DFT results

Task: estimate the DFT-PBE result for tetragonal NaLaRu2O6 (#121).
Answer: theoretical energy gap 0.00 eV

Q: What does DFT-r2SCAN give for GeSn7 (P-43m) (-0.8% uniaxial strain along [110])?
A: The theoretical energy gap is 0.00 eV.

Q: What does DFT-r2SCAN give for hexagonal NaBaBi (#189) (biaxial ε∥ = +2.25%, (0001) plane)?
A: The theoretical energy gap is 0.67 eV.

Task: estimate the PBE+U result for ramsdellite MnO2 (biaxial ε∥ = -3%, (001) plane).
Answer: theoretical energy gap 1.75 eV
As measured, unstrained MnO2 (β) has a band gap of 0.26 eV (thermal gap from intrinsic conduction, intrinsic conductivity vs temperature).

Q: What does GFN1-xTB (tight binding) give for tetragonal TiSi2N4 (#122)?
A: The theoretical energy gap is 1.08 eV.

Task: estimate the DFT-PBEsol result for cubic SiO2 (#198).
Answer: theoretical energy gap 5.65 eV
Measurements on SiO2 (phase not stated) find a band gap of 9.0 eV (indirect).

Task: estimate the DFT-PBE result for rhombohedral AgLiNb2O6 (#146).
Answer: theoretical energy gap 2.30 eV

Q: What does DFT-PBE give for Rb3K3Au2O2 (P-4m2) (-2.4% uniaxial strain along [110])?
A: The theoretical energy gap is 0.18 eV.